Relaxed structures from a DFT study of the etch step CHF3(g) → CHF (on 1 Ni) + 2 F (each on 1 Al) (CHF3 breaking its C-F bond) on bare NiAl(110)

They can include metastable forms and reference structures, such as a clean host or a free molecule. Learned potentials proposed many of the starting structures, and made any amorphous part.

A slab (Al32CF3HNi32), relaxed in r2SCAN+rVV10 with the first 32 atoms held:
69
Lattice="11.4299 0 0 -5.7149 8.0822 0 0 0 25" pbc="T T F"
Al 1.429 0 6
Al 4.286 0 6
Al 7.144 0 6
Al 10.001 0 6
Ni 0 2.021 6
Ni 2.857 2.021 6
Ni 5.715 2.021 6
Ni 8.572 2.021 6
Al -1.429 4.041 6
Al 1.429 4.041 6
Al 4.286 4.041 6
Al 7.144 4.041 6
Ni -2.857 6.062 6
Ni 0 6.062 6
Ni 2.857 6.062 6
Ni 5.715 6.062 6
Ni 0 0 8.021
Ni 2.857 0 8.021
Ni 5.715 0 8.021
Ni 8.572 0 8.021
Al -1.429 2.021 8.021
Al 1.429 2.021 8.021
Al 4.286 2.021 8.021
Al 7.144 2.021 8.021
Ni -2.857 4.041 8.021
Ni 0 4.041 8.021
Ni 2.858 4.041 8.021
Ni 5.715 4.041 8.021
Al -4.286 6.062 8.021
Al -1.429 6.062 8.021
Al 1.429 6.062 8.021
Al 4.286 6.062 8.021
Al 1.428 0 10.039
Al 4.287 0.001 10.038
Al 7.144 0.001 10.038
Al 10.001 0 10.037
Ni 0 2.021 10.009
Ni 2.858 2.021 10.011
Ni 5.716 2.022 10.011
Ni 8.572 2.021 10.011
Al -1.429 4.04 10.037
Al 1.43 4.04 10.038
Al 4.286 4.042 10.04
Al 7.145 4.042 10.04
Ni -2.856 6.062 10.012
Ni 0 6.061 10.01
Ni 2.856 6.062 10.011
Ni 5.715 6.062 10.011
Ni 2.859 0.001 11.94
Ni 5.717 0.002 11.939
Ni 8.572 0.001 11.94
Ni 11.428 0 11.94
Ni -2.853 4.043 11.943
Ni 0 4.043 11.941
Ni 2.853 4.043 11.944
Ni 5.715 4.042 11.942
Al -1.428 2.022 12.133
Al 1.428 2.021 12.132
Al 4.286 2.023 12.136
Al 7.145 2.022 12.137
Al -4.286 6.063 12.135
Al -1.428 6.065 12.135
Al 1.429 6.064 12.135
Al 4.285 6.062 12.136
H -0.001 4.026 14.86
F -1.081 5.606 15.454
F 1.09 5.598 15.456
C 0.002 4.826 15.605
F -0.001 4.339 16.847

A slab (Al32CF3HNi32), relaxed in r2SCAN+rVV10 with the first 32 atoms held:
69
Lattice="11.4299 0 0 -5.7149 8.0822 0 0 0 25" pbc="T T F"
Al 1.429 0 6
Al 4.286 0 6
Al 7.144 0 6
Al 10.001 0 6
Ni 0 2.021 6
Ni 2.857 2.021 6
Ni 5.715 2.021 6
Ni 8.572 2.021 6
Al -1.429 4.041 6
Al 1.429 4.041 6
Al 4.286 4.041 6
Al 7.144 4.041 6
Ni -2.857 6.062 6
Ni 0 6.062 6
Ni 2.857 6.062 6
Ni 5.715 6.062 6
Ni 0 0 8.021
Ni 2.857 0 8.021
Ni 5.715 0 8.021
Ni 8.572 0 8.021
Al -1.429 2.021 8.021
Al 1.429 2.021 8.021
Al 4.286 2.021 8.021
Al 7.144 2.021 8.021
Ni -2.857 4.041 8.021
Ni 0 4.041 8.021
Ni 2.858 4.041 8.021
Ni 5.715 4.041 8.021
Al -4.286 6.062 8.021
Al -1.429 6.062 8.021
Al 1.429 6.062 8.021
Al 4.286 6.062 8.021
Al 1.429 0.001 10.039
Al 4.286 0 10.038
Al 7.144 0 10.039
Al 10.001 0.001 10.037
Ni 0 2.022 10.011
Ni 2.858 2.02 10.011
Ni 5.714 2.02 10.011
Ni 8.573 2.021 10.012
Al -1.428 4.041 10.039
Al 1.429 4.041 10.039
Al 4.286 4.041 10.038
Al 7.144 4.04 10.038
Ni -2.858 6.061 10.007
Ni 0.001 6.062 10.009
Ni 2.858 6.062 10.011
Ni 5.714 6.062 10.011
Ni 5.714 0.001 11.943
Ni 8.574 0.001 11.942
Ni 11.428 0.001 11.939
Ni -2.859 4.042 11.943
Ni 0.002 4.04 11.942
Ni 2.858 4.041 11.942
Ni 5.714 4.042 11.94
Ni -2.857 8.081 11.943
Al -1.429 2.022 12.136
Al 1.429 2.02 12.136
Al 4.286 2.022 12.135
Al 7.143 2.021 12.135
Al -4.287 6.061 12.132
Al -1.428 6.061 12.122
Al 1.429 6.062 12.132
Al 4.287 6.062 12.137
F 6.974 6.295 15.308
H -2.456 6.323 15.452
F 2.391 0.037 15.635
C -3.344 6.803 15.869
F -3.417 6.606 17.188

A slab (Al32CF3HNi32), relaxed in r2SCAN+rVV10 with the first 32 atoms held:
69
Lattice="11.4299 0 0 -5.7149 8.0822 0 0 0 25" pbc="T T F"
Al 1.429 0 6
Al 4.286 0 6
Al 7.144 0 6
Al 10.001 0 6
Ni 0 2.021 6
Ni 2.857 2.021 6
Ni 5.715 2.021 6
Ni 8.572 2.021 6
Al -1.429 4.041 6
Al 1.429 4.041 6
Al 4.286 4.041 6
Al 7.144 4.041 6
Ni -2.857 6.062 6
Ni 0 6.062 6
Ni 2.857 6.062 6
Ni 5.715 6.062 6
Ni 0 0 8.021
Ni 2.857 0 8.021
Ni 5.715 0 8.021
Ni 8.572 0 8.021
Al -1.429 2.021 8.021
Al 1.429 2.021 8.021
Al 4.286 2.021 8.021
Al 7.144 2.021 8.021
Ni -2.857 4.041 8.021
Ni 0 4.041 8.021
Ni 2.858 4.041 8.021
Ni 5.715 4.041 8.021
Al -4.286 6.062 8.021
Al -1.429 6.062 8.021
Al 1.429 6.062 8.021
Al 4.286 6.062 8.021
Al 1.429 0 10.039
Al 4.286 0 10.039
Al 7.144 0 10.038
Al 10.001 0 10.039
Ni 0 2.02 10.011
Ni 2.857 2.02 10.01
Ni 5.716 2.02 10.011
Ni 8.572 2.021 10.01
Al -1.429 4.041 10.038
Al 1.428 4.041 10.038
Al 4.287 4.041 10.038
Al 7.144 4.041 10.039
Ni -2.857 6.061 10.011
Ni -0.001 6.062 10.01
Ni 2.858 6.062 10.01
Ni 5.715 6.062 10.009
Ni 0.001 0 11.943
Ni 2.858 0 11.944
Ni 5.715 0 11.943
Ni -2.857 4.041 11.942
Ni -0.001 4.04 11.941
Ni 2.857 4.042 11.94
Ni 5.715 4.041 11.942
Ni 2.856 8.08 11.942
Al 1.429 2.021 12.135
Al 4.286 2.021 12.134
Al 7.145 2.02 12.133
Al 10 2.019 12.132
Al -1.428 6.061 12.134
Al 1.427 6.061 12.131
Al 4.287 6.062 12.132
Al 7.143 6.061 12.134
F 3.105 6.119 15.499
F 3.721 4.041 15.637
F 1.611 4.55 15.654
C 2.824 4.936 16.064
H 2.852 5.019 17.152
